Computed values

compound & space group & case & functional & a [Å] & lattice constant b [Å] & unit-cell edge length c [Å] & avg. dopant–NN distance (3 neighbors) [Å] & change in cell volume per atom [%] \\
\hline
WSTe & Cm & Cl substituting for Te (site 2 of 4), 12.5% Cl & r2SCAN+rVV10 & 27.65 & 3.315 & 5.747 & 2.525 & -2.075 \\